Within vdW-DF-cx, Bi substituting for Se (site 3 of 6) in In5Ga3Te2Se6 in P1 (1 in 12) (remark: doubtful: it includes the strain energy of another functional's geometry) is found to have a substitution energy of 1.93 eV.

Within DFT (r2SCAN), the (10-10) surface of Ca3MnGa3Ge2 in P-62m (6.0 Å film) is found to have a density of states within about 0.2 eV of the Fermi level of 0.624 states/eV per atom, a spin polarisation near the Fermi level of 15.65 % and a largest spin moment on one atom of 4.144 μB.

Within PBEsol+DMFT, the (110) surface of MnFeAl<sub>2</sub> in Cmcm, orthorhombic (d<sub>slab</sub> = 8.1 Å) is found to have a largest lasting moment of a d shell in the paramagnet of 2.927 μB and a largest instantaneous moment of a d shell of 3.196 μB.

Within DFT (r2SCAN), Ga substituting for Hf in Hf2S in P63/mmc (1 in 16) is found to have a density of states within about 0.4 eV of the Fermi level of 0.366 states/eV per atom.